DFT results

r2SCAN+rVV10 run on clean (110) surface of NiAl, Cl atom (bonded to Ni and 2 Al of the surface; one of 2 alike) of reacted Cl2 (split into 2 × Cl (on Al and Ni)), θ = 1.08 nm⁻² (remark: other products may be lower) finished: d(Cl–Ni_surf) = 2.36 angstrom, shortest Cl(adsorbate)–Al(surface) bond length = 2.38 angstrom, longest adsorbate–surface Cl–Al bond = 2.63 angstrom, height h above the top non-H atom of the adsorbate-free slab = 1.8 angstrom